Simulation summary

Compound	System	Functional	Remark	Result
Ca-doped monoclinic HfO2 (P21/c) with Ca on 3.12% of cation sites and charge-compensating vacancies on 1.56% of O sites	clamped to the polar phase's (111) plane at -2% biaxial strain, in its own lowest orientation, one quasi-random Hf31CaO63 cell	r²SCAN+rVV10	the monoclinic phase is strongly distorted	mean Born effective charge of Ca 2.56 e; mean Born effective charge of Hf 5.14 e; mean Born effective charge of O -2.57 e
Ca-doped monoclinic ZrO2 (P21/c) with Ca on 3.12% of cation sites and charge-compensating vacancies on 1.56% of O sites	clamped to the polar phase's (111) plane at +1% biaxial strain, in its own lowest orientation, one quasi-random Zr31CaO63 cell	r²SCAN+rVV10	-	mean Born effective charge of Ca 2.61 e; mean Born effective charge of Zr 5.29 e; mean Born effective charge of O -2.64 e